Simulation summary

With harmonic transition-state theory on RPBE//rev-vdW-DF2, we obtain for the reaction Mo((CH3)3CN)2(N(CH3)2)2* → Mo(CH3C(CH2)(CH3)N)((CH3)3CN)(N(CH3)2)2* + H* on Mo(110) precovered with 1.7 N(CH3)2 per nm² (1.75 nm² cell) (remark: may be too fast, as any rise to the separated fragments isn't counted; the reactant is unbound in this method, so this means little) a 200 °C forward rate constant, log10(k/s⁻¹) of 7.6, a 300 °C forward rate constant, log10(k/s⁻¹) of 8.5 and a 400 °C forward rate constant, log10(k/s⁻¹) of 9.2.
With harmonic transition-state theory on optB88-vdW//rev-vdW-DF2, we obtain for breakdown of CH<sub>2</sub>CO already adsorbed on iridium (111) into CH<sub>2</sub>* and CO* (remark: the same calculation in rev-vdW-DF2 missed its lab check on barriers) a 200 °C forward rate constant, log10(k/s⁻¹) of 9.2, a 300 °C forward rate constant, log10(k/s⁻¹) of 10.1, a 400 °C forward rate constant, log10(k/s⁻¹) of 10.7, a log10 of the reverse rate constant in s⁻¹ at 300 °C, per site at unit coverages of 0.9 and a log10 of the fraction of gas-phase collisions with the surface that lead to reaction at 300 °C of 0.0.
Calculations on Ru(CH<sub>2</sub>CHCHCH)(ads) → Ru(ads) + CH<sub>2</sub>CHCHCH(ads) on Ru(0001) with harmonic transition-state theory on RPBE//rev-vdW-DF2 yield a 200 °C forward rate constant, log10(k/s⁻¹) of 5.1, a 300 °C forward rate constant, log10(k/s⁻¹) of 6.4, a 400 °C forward rate constant, log10(k/s⁻¹) of 7.4 and a log10 of the reverse rate constant in s⁻¹ at 300 °C, per site at unit coverages of 6.0.
Calculations on the bond-breaking step CNC(CH₃)NC* → CNC(CH₂)NC* + H* on oxygen-precovered rhodium (111), 9.9 O nm⁻² (lateral cell area: 1.01 nm²) with harmonic transition-state theory on r²SCAN+rVV10//rev-vdW-DF2 (remark: the same calculation in rev-vdW-DF2 missed its lab check on clean surfaces' barriers; the layer rearranges into a higher form than its reference, and a lower one may exist; the search may have missed a lower arrangement of the layer; the slab's lower magnetic state isn't used) yield a 200 °C forward rate constant, log10(k/s⁻¹) of -11.2, a 300 °C forward rate constant, log10(k/s⁻¹) of -7.2, a 400 °C forward rate constant, log10(k/s⁻¹) of -4.3 and a log10 of the reverse rate constant in s⁻¹ at 300 °C, per site at unit coverages of 3.1.
With harmonic transition-state theory on r²SCAN+rVV10//rev-vdW-DF2, we obtain for the reaction Ni(tmeda)Cl2* + Si* → Ni(tmeda)Cl* + SiCl* on Ni-terminated δ-Ni2Si(100) (axes b < a < c) (tmeda: tetramethylethylenediamine) (remark: the same calculation in rev-vdW-DF2 missed its lab check on barriers; the surface itself rearranges) a log10(k<sub>f</sub>/s⁻¹) at 200 °C, per site at unit coverages of 7.3, a log10(k<sub>f</sub>/s⁻¹) at 300 °C, per site at unit coverages of 8.4, a log10(k<sub>f</sub>/s⁻¹) at 400 °C, per site at unit coverages of 9.1 and a log10 of the reverse rate constant in s⁻¹ at 300 °C, per site at unit coverages of -3.1.
With harmonic transition-state theory on r²SCAN+rVV10//rev-vdW-DF2, we obtain for the dissociation of adsorbed CNH into adsorbed CN and adsorbed H on the Ru/Si-terminated (110) surface of CsCl-type RuSi (remark: the same calculation in rev-vdW-DF2 missed its lab check on barriers) a 200 °C forward rate constant, log10(k/s⁻¹) of -0.4, a 300 °C forward rate constant, log10(k/s⁻¹) of 1.8, a 400 °C forward rate constant, log10(k/s⁻¹) of 3.4 and a log10 of the reverse rate constant in s⁻¹ at 300 °C, per site at unit coverages of 5.1.
With harmonic transition-state theory on RPBE//rev-vdW-DF2, we obtain for the reaction SiFCH3* → SiCH3* + F* on Co/Si-terminated CoSi(100) a 200 °C forward rate constant, log10(k/s⁻¹) of 5.0, a 300 °C forward rate constant, log10(k/s⁻¹) of 6.2, a 400 °C forward rate constant, log10(k/s⁻¹) of 7.0 and a log10 of the reverse rate constant in s⁻¹ at 300 °C, per site at unit coverages of 9.7.
Calculations on the reaction Al(CH3CH(CH2)CH3)2(CH3CH(CH3)O)* → Al(CH3CH(CH2)CH3)2* + CH3CH(CH3)O* on Al-terminated γ-TiAl(110) with harmonic transition-state theory on optB88-vdW//rev-vdW-DF2 (remark: the same calculation in rev-vdW-DF2 missed its lab check on barriers) yield a 200 °C forward rate constant, log10(k/s⁻¹) of 4.7, a 300 °C forward rate constant, log10(k/s⁻¹) of 6.2, a 400 °C forward rate constant, log10(k/s⁻¹) of 7.2, a log10 of the reverse rate constant in s⁻¹ at 300 °C, per site at unit coverages of 7.2 and a log10 of the fraction of gas-phase collisions with the surface that lead to reaction at 300 °C of 0.0.
Calculations on CCHCHCHC* → CCHCHCC* + H* on Al/Rh-terminated RhAl(110) with harmonic transition-state theory on RPBE//rev-vdW-DF2 yield a 200 °C forward rate constant, log10(k/s⁻¹) of -6.3, a 300 °C forward rate constant, log10(k/s⁻¹) of -3.0, a 400 °C forward rate constant, log10(k/s⁻¹) of -0.6 and a log10 of the reverse rate constant in s⁻¹ at 300 °C, per site at unit coverages of 1.8.
Calculations on the reaction SiI3N(CH3)2* → SiI2N(CH3)2* + I* on Si-terminated tetragonal MoSi2(112) with harmonic transition-state theory on rev-vdW-DF2 (remark: this method missed its lab check on barriers) yield a 200 °C forward rate constant, log10(k/s⁻¹) of 10.7, a 300 °C forward rate constant, log10(k/s⁻¹) of 11.1, a 400 °C forward rate constant, log10(k/s⁻¹) of 11.3, a log10 of the reverse rate constant in s⁻¹ at 300 °C, per site at unit coverages of -3.5 and a log10 of the fraction of gas-phase collisions with the surface that lead to reaction at 300 °C of 0.0.
Calculations on the reaction CH3CH2CH2CH* → CH3CH2CH2C* + H* on Ni(111) with harmonic transition-state theory on optB88-vdW//rev-vdW-DF2 (remark: the same calculation in rev-vdW-DF2 missed its lab check on barriers) yield a 200 °C forward rate constant, log10(k/s⁻¹) of 11.9, a 300 °C forward rate constant, log10(k/s⁻¹) of 12.2, a 400 °C forward rate constant, log10(k/s⁻¹) of 12.4 and a log10 of the reverse rate constant in s⁻¹ at 300 °C, per site at unit coverages of 6.3.
Calculations on the reaction CH3C* → CH3* + C* on Si-terminated CoSi2(111) with harmonic transition-state theory on r²SCAN+rVV10//rev-vdW-DF2 (remark: the same calculation in rev-vdW-DF2 missed its lab check on barriers; the surface itself rearranges) yield a 200 °C forward rate constant, log10(k/s⁻¹) of -8.9, a 300 °C forward rate constant, log10(k/s⁻¹) of -5.2, a 400 °C forward rate constant, log10(k/s⁻¹) of -2.5 and a log10 of the reverse rate constant in s⁻¹ at 300 °C, per site at unit coverages of -1.0.